Crystal, Symmetry, Theory, Result
AgAl3Ge2Sr3, "P-62m, hexagonal", r2SCAN, "absorption cross section per particle volume (C_abs/V) for a small sphere immersed in water, 400 to 700 nm 16 μm²/μm³; absorption cross section per particle volume (C_abs/V) for a small sphere immersed in water, 700 to 1350 nm 4.1 μm²/μm³"
CaGa2Y3, "Pmc21, orthorhombic", r2SCAN, main component Vzz of the EFG tensor at Ca 0.40 ×10²¹ V/m²; electric field gradient asymmetry η at the calcium nucleus 0.67; magnitude of e²qQ/h at the Ca site 0.398 MHz; highest pure quadrupole resonance frequency of calcium 0.081 MHz